DFT (r2SCAN) run on FeNNi2Pd [P4/mmm, no. 123] finished: ΔE_f = -0.1 eV per atom
r2SCAN+rVV10 run on La4N2Sb3 [C2/m, no. 12] finished: ΔE_f = -1.3 eV per atom
DFT (r2SCAN) run on CdCl4Cu2 [P-42m, no. 111] finished: ΔE_f = -0.9 eV per atom
r2SCAN+rVV10 run on Br4CaPb [P2/m, no. 10] finished: ΔE_f = -1.7 eV per atom
DFT (r2SCAN) run on AlLaMg [P63mc, no. 186] finished: ΔE_f = -0.3 eV per atom
r2SCAN+U run on Ac2CoCuO6 [C2/m, no. 12] finished: ΔE_f = -2.4 eV per atom
DFT (r2SCAN) run on Al5Ba2Zn3 [P-4m2, no. 115] finished: ΔE_f = -0.3 eV per atom
DFT (r2SCAN) run on Ag4Ga4Zn3 [Pmmm, no. 47] finished: ΔE_f = 0.0 eV per atom
DFT (r2SCAN) run on Ca2Ge2Ni3 [C2/m, no. 12] finished: ΔE_f = -0.4 eV per atom
DFT (r2SCAN) run on AlAsTe [Pca21] finished: ΔE_f = -0.4 eV per atom
r2SCAN+rVV10 run on Bi5MnPr3 [P63/mcm, no. 193] finished: ΔE_f = -0.8 eV per atom
r2SCAN+rVV10 run on C6Cl2N2S2Se2 [P21/c, no. 14] finished: ΔE_f = 0.2 eV per atom
DFT (r2SCAN) run on W4Cr [I4/m] finished: ΔE_f = 0.1 eV per atom
r2SCAN+rVV10 run on BaSr8As6 [R-3] finished: ΔE_f = -1.3 eV per atom
DFT (r2SCAN) run on BaGeO5Ti [C2/c, no. 15] finished: ΔE_f = -2.8 eV per atom
r2SCAN+rVV10 run on Cd2K2STe2 [C2/m, no. 12] finished: ΔE_f = -1.0 eV per atom